Calculated properties

Within HSE06 on r2SCAN geometries, an O atom (bonded to 1 Ga and 3 Zn; 2.58 Å from the defect) at an O vacancy holding two H (charge 0; as two H on metals; the missing O was bonded to 4 Zn; nearest metals Zn at 2.0 Å, Zn at 2.1 Å, Zn at 2.4 Å, Zn at 2.8 Å and Zn at 2.9 Å) in non-crystalline Ga-Zn oxide of metal composition Ga:Zn = 1:5 (remark: such values missed their lab check; a learned potential made the glass; includes a lasting rearrangement of the glass) is found to have a ¹⁷O quadrupolar coupling constant C_Q of 3.01 MHz.
Ag migration by the vacancy mechanism in W (space group Pm-3n) (on W's site, paired with a vacancy of W) was studied in RPBE on r2SCAN geometries (remark: not checked against measurements), where its barrier to long-range 3D migration equals 2.96 eV, its energy of the highest solute–vacancy exchange transition state above the lowest-energy solute–vacancy pair equals 1.70 eV and its impurity–vacancy binding energy (positive if attractive) equals 0.42 eV.
A surface C atom (bonded to 3 H, and to C of the adsorbate; 0.2 Å above the adsorbate-free surface's top heavy atom) beside reacted HCHO (turned into C2H5O (with CH3 from the slab, on Si)) on SiO<sub>2</sub>(101) (α-cristobalite, OSiMe3: 2.4 nm⁻², OH: 2.4 nm⁻²) (adsorbed at a surface density of 0.61 × 10¹⁴ per cm²) was studied in r2SCAN ΔSCF on r2SCAN+rVV10 geometries (remark: its lab check passed, but had no case like this; one of several forms of this termination; other products may be lower), where its E<sub>B</sub>(C 1s) (adsorbate-free surface E<sub>vac</sub> = 0, calibrated to one experimental line) equals 290.03 eV.
Within rev-vdW-DF2, the reaction Al(CH3)* → Al* + CH3* on Al-terminated Al3Ta(110) precovered with 17.2 Al per nm² (in-plane cell area 1.4 nm²) (remark: this method missed its lab check on clean surfaces' barriers; the surface itself rearranges; the saddle has no imaginary mode on a rigid slab) is found to have an E<sub>a</sub>,rev (from separately adsorbed products) of 0.25 eV.